Simulation summary

When Ta2IrS6 [C2/m, #12] is calculated with r2SCAN+rVV10, the mean Bader basin volume (Ir) is 15.1 Å³, the mean Bader basin volume (Ta) is 11.8 Å³ and the mean Bader basin volume (S) is 23.0 Å³.
When Ag4AuBr5 [R3m, #160] is calculated with r2SCAN+rVV10, the mean Bader basin volume (Ag) is 24.4 Å³, the mean Bader basin volume (Au) is 28.2 Å³ and the mean Bader basin volume (Br) is 32.7 Å³.
When Ti2MnIr2CuGa2 [P-4m2, #115] is calculated with r2SCAN, the mean Bader basin volume (Ti) is 9.4 Å³, the mean Bader basin volume (Mn) is 12.1 Å³, the mean Bader basin volume (Ir) is 21.9 Å³, the mean Bader basin volume (Cu) is 12.5 Å³ and the mean Bader basin volume (Ga) is 12.8 Å³.
When Mg2RuIr5B2 [P4/mbm, #127] is calculated with r2SCAN, the mean Bader basin volume (Mg) is 5.2 Å³, the mean Bader basin volume (Ru) is 13.9 Å³, the mean Bader basin volume (Ir) is 19.1 Å³ and the mean Bader basin volume (B) is 6.2 Å³.
When IrPt3 [R-3m, #166] is calculated with r2SCAN, the mean Bader basin volume (Ir) is 14.6 Å³ and the mean Bader basin volume (Pt) is 15.1 Å³.
When LaIn3Se6 [P2_1/m, #11] is calculated with r2SCAN+rVV10, the mean Bader basin volume (La) is 21.1 Å³, the mean Bader basin volume (In) is 17.4 Å³ and the mean Bader basin volume (Se) is 30.4 Å³.
We ran r2SCAN on Na2C2 [Immm, #71] and found that its mean Bader basin volume (Na) is 9.9 Å³ and its mean Bader basin volume (C) is 24.9 Å³.
We ran r2SCAN+rVV10 on RbScI4 [C2/c, #15] and found that its mean Bader basin volume (Rb) is 29.5 Å³, its mean Bader basin volume (Sc) is 11.4 Å³ and its mean Bader basin volume (I) is 51.2 Å³.
We ran r2SCAN on HfPd6Au5 [Cmmm, #65] and found that its mean Bader basin volume (Hf) is 12.1 Å³, its mean Bader basin volume (Pd) is 15.7 Å³ and its mean Bader basin volume (Au) is 17.8 Å³.
When ZrZnIn2 [P4/mmm, #123] is calculated with r2SCAN, the mean Bader basin volume (Zr) is 16.6 Å³, the mean Bader basin volume (Zn) is 18.1 Å³ and the mean Bader basin volume (In) is 22.6 Å³.
We ran r2SCAN on RbKHgF6 [P3m1, #156] and found that its mean Bader basin volume (Rb) is 23.3 Å³, its mean Bader basin volume (K) is 19.5 Å³, its mean Bader basin volume (Hg) is 14.0 Å³ and its mean Bader basin volume (F) is 15.0 Å³.
When VIrAl2 [Fm-3m, #225] is calculated with r2SCAN, the mean Bader basin volume (V) is 12.2 Å³, the mean Bader basin volume (Ir) is 31.4 Å³ and the mean Bader basin volume (Al) is 6.1 Å³.